## Cs2AsBr5 (I4mm), neutral vacant Br site (site 1 of 2), cell size N_atoms = 32
HSEsol results
theoretical max. energy gap near EF: 2.194 eV
theoretical energy gap between occupied and unoccupied states: 2.194 eV
total spin magnetic moment of the cell: 1 μ_B
largest single-site spin moment (m_max): 0.417 μ_B